With PBEsol+D3(BJ), we obtain for Ag1 Ba2 Cu1 Sb2 (P-6m2) (1 + 1 superlattice) a bulk modulus of 54 GPa.